Calculated properties

When n-type carriers in monoclinic indium tantalate is calculated with r2SCAN + SOC, the thermoelectric power at 900 K and a carrier density of 1e+18 cm⁻³ is -759 uV/K, the thermoelectric power at 900 K and a carrier density of 1e+19 cm⁻³ is -561 uV/K, the thermoelectric power at 900 K and a carrier density of 1e+20 cm⁻³ is -365 uV/K and the thermoelectric power at 900 K and a carrier density of 1e+21 cm⁻³ is -188 uV/K. When n-type carriers in Ag6MgF8 (R-3) is calculated with HSE06 + SOC, the thermoelectric power at 900 K and a carrier density of 1e+18 cm⁻³ is -549 uV/K, the thermoelectric power at 900 K and a carrier density of 1e+19 cm⁻³ is -352 uV/K and the thermoelectric power at 900 K and a carrier density of 1e+20 cm⁻³ is -167 uV/K. We ran HSE06 + SOC on n-type carriers in Ga2GeS (I-42d) and found that its thermoelectric power at 900 K and a carrier density of 1e+18 cm⁻³ is -418 uV/K, its thermoelectric power at 900 K and a carrier density of 1e+19 cm⁻³ is -254 uV/K and its thermoelectric power at 900 K and a carrier density of 1e+20 cm⁻³ is -183 uV/K. We ran r2SCAN + SOC on p-type carriers in β-bismuth tetratitanate and found that its thermoelectric power at 900 K and a carrier density of 1e+18 cm⁻³ is 751 uV/K, its thermoelectric power at 900 K and a carrier density of 1e+19 cm⁻³ is 552 uV/K, its thermoelectric power at 900 K and a carrier density of 1e+20 cm⁻³ is 355 uV/K and its thermoelectric power at 900 K and a carrier density of 1e+21 cm⁻³ is 164 uV/K. When n-type carriers in SrMgH4 (Cmc21) is calculated with r2SCAN + SOC, the thermoelectric power at 900 K and a carrier density of 1e+18 cm⁻³ is -736 uV/K, the thermoelectric power at 900 K and a carrier density of 1e+19 cm⁻³ is -537 uV/K, the thermoelectric power at 900 K and a carrier density of 1e+20 cm⁻³ is -341 uV/K and the thermoelectric power at 900 K and a carrier density of 1e+21 cm⁻³ is -160 uV/K. When electrons in alpha-BaZr(PO4)2 (C2/m) is calculated with HSE06 + SOC, the thermoelectric power at 900 K and a carrier density of 1e+18 cm⁻³ is -768 uV/K, the thermoelectric power at 900 K and a carrier density of 1e+19 cm⁻³ is -570 uV/K, the thermoelectric power at 900 K and a carrier density of 1e+20 cm⁻³ is -371 uV/K and the thermoelectric power at 900 K and a carrier density of 1e+21 cm⁻³ is -169 uV/K. When p-type carriers in K3SbSe4 (potassium tetraselenoantimonate) (R3c) is calculated with r2SCAN + SOC, the thermoelectric power at 900 K and a carrier density of 1e+18 cm⁻³ is 741 uV/K, the thermoelectric power at 900 K and a carrier density of 1e+19 cm⁻³ is 543 uV/K, the thermoelectric power at 900 K and a carrier density of 1e+20 cm⁻³ is 346 uV/K and the thermoelectric power at 900 K and a carrier density of 1e+21 cm⁻³ is 159 uV/K. We ran HSE06 + SOC on n-type carriers in GeS2 (germanium disulfide) (P42/nmc) and found that its thermoelectric power at 900 K and a carrier density of 1e+18 cm⁻³ is -522 uV/K, its thermoelectric power at 900 K and a carrier density of 1e+19 cm⁻³ is -333 uV/K, its thermoelectric power at 900 K and a carrier density of 1e+20 cm⁻³ is -204 uV/K and its thermoelectric power at 900 K and a carrier density of 1e+21 cm⁻³ is -129 uV/K. We ran HSE06 + SOC on holes in V2O5 (Cc) and found that its thermoelectric power at 900 K and a carrier density of 1e+18 cm⁻³ is 794 uV/K, its thermoelectric power at 900 K and a carrier density of 1e+19 cm⁻³ is 595 uV/K, its thermoelectric power at 900 K and a carrier density of 1e+20 cm⁻³ is 397 uV/K and its thermoelectric power at 900 K and a carrier density of 1e+21 cm⁻³ is 202 uV/K. We ran r2SCAN + SOC on p-type carriers in Sr2Nb2O7 (strontium pyroniobate) (C2/m) and found that its thermoelectric power at 900 K and a carrier density of 1e+18 cm⁻³ is 825 uV/K, its thermoelectric power at 900 K and a carrier density of 1e+19 cm⁻³ is 627 uV/K, its thermoelectric power at 900 K and a carrier density of 1e+20 cm⁻³ is 429 uV/K and its thermoelectric power at 900 K and a carrier density of 1e+21 cm⁻³ is 240 uV/K. We ran r2SCAN + SOC on p-type carriers in TeSe3O9 (Cc) (remark: The holes are so heavy that they may hop rather than move in bands, which the calculation assumes) and found that its thermoelectric power at 900 K and a carrier density of 1e+18 cm⁻³ is 815 uV/K, its thermoelectric power at 900 K and a carrier density of 1e+19 cm⁻³ is 617 uV/K, its thermoelectric power at 900 K and a carrier density of 1e+20 cm⁻³ is 418 uV/K and its thermoelectric power at 900 K and a carrier density of 1e+21 cm⁻³ is 218 uV/K. When p-type carriers in P-gold(I) bromide is calculated with HSE06 + SOC, the thermoelectric power at 900 K and a carrier density of 1e+18 cm⁻³ is 734 uV/K, the thermoelectric power at 900 K and a carrier density of 1e+19 cm⁻³ is 535 uV/K, the thermoelectric power at 900 K and a carrier density of 1e+20 cm⁻³ is 337 uV/K and the thermoelectric power at 900 K and a carrier density of 1e+21 cm⁻³ is 145 uV/K.